| Crystal | System | Functional | Remark | Ru 3d5/2 chemical shift referenced to the substrate's own Ru 3d5/2 line [eV] | Initial-state contribution to the Ru 3d5/2 core-level shift relative to the substrate peak [eV] | Ru 3d5/2 final-state shift vs. the substrate line [eV] |
|---|---|---|---|---|---|---|
| pristine RuAl(110) | Ru atom (bonded to 4 O, and to 2 Al and 2 Ru of the surface) of intact adsorbed RuO4, 1.00 nm⁻² coverage | r2SCAN ΔSCF on r2SCAN+rVV10 geometries | its lab check passed, but had no case like this; partly dissociated, with a bond stretched by over 18%; at best metastable, as a reacted form is lower; less sure for a transition metal in a compound | 0.92 | 1.11 | -0.19 |